1. NiVBr6 in P-31m: r2SCAN+U+rVV10 shifted to the HSE06 gap refractive index at long wavelengths 2.45, electronic permittivity 6.02, birefringence at long wavelengths 0.276, birefringence at 589 nm 1.256, onset of direct absorption at 1 per μm 1.65 eV, calculated onset above band gap 0.22 eV
2. FrICl6 in R-3m: r2SCAN shifted to the HSE06 gap + SOC refractive index at long wavelengths 2.21, electronic permittivity 4.90, refractive index at 589 nm 2.51, birefringence at long wavelengths 0.057, birefringence at 589 nm 0.073, onset of direct absorption at 1 per μm 2.48 eV
3. manganostibite (Mn7SbO8(AsO4)): r2SCAN+U shifted to the HSE06 gap refractive index at long wavelengths 1.94, electronic permittivity 3.77, refractive index at 589 nm 2.00, birefringence at long wavelengths 0.016, birefringence at 589 nm 0.015, onset of direct absorption at 1 per μm 3.11 eV; vs measured: refractive index = 1.95 (manganostibite, at 589 nm, single value)
4. Ag2TeO3 in C2/m: r2SCAN+rVV10 shifted to the HSE06 gap refractive index at long wavelengths 2.06, electronic permittivity 4.24, refractive index at 589 nm 2.15, birefringence at long wavelengths 0.045, birefringence at 589 nm 0.042, Abbe number 15